Simulation summary

## NiCu2SiO5 (C2/m, no. 12), (001) facet, Cu-terminated, with 2 O beneath, from the bulk band edges
r²SCAN+U results
electron affinity χ: 4.6 eV

## Ba2CaWN4 (Fddd), (001) surface, ending in Ba over Ca, from the bulk band edges
r2SCAN meta-GGA results
electron affinity χ: -0.1 eV

## RbAu (rubidium auride) (Pm-3m, no. 221), (110) facet, RbAu-terminated, with RbAu beneath, from the bulk band edges
HSE06 hybrid DFT results
electron affinity χ: 2.7 eV

## C4H4CdN4O6 (P2_1/c, no. 14), (001) facet, terminated by H (out of HO), with H (out of HN), N, C, N, CH (out of CHO), C, H, C, C, H, C, CHO, N, O, C, N, HN, HO, O, N, Cd, O, 2 O, O, Cd, N, O, HO, HN, N, C, O, N and CHO beneath, from the bulk band edges
HSE06 hybrid DFT results
electron affinity χ: 3.3 eV

## CuAu-type GaInAs2, (001) facet, terminated by a half-occupied layer of In, with As beneath, from the bulk band edges
r²SCAN+rVV10 results
electron affinity χ: 4.2 eV

## AlGaAsP (R3m, no. 160), (01-18) facet, AlGaAsP-terminated, with AlGaAsP beneath, from the bulk band edges
HSE06 hybrid DFT results
electron affinity χ: 3.6 eV

## V5Tl3O14 (P31m, no. 157), (10-10) facet, O-terminated, with Tl beneath, from the bulk band edges
HSE06 hybrid DFT results
electron affinity χ: 4.9 eV

## ScCa2SbO6 (P2_1/c, no. 14), (001) facet, terminated by 2 O, with ScSb beneath, from the bulk band edges
HSE06 hybrid DFT results
electron affinity χ: 1.5 eV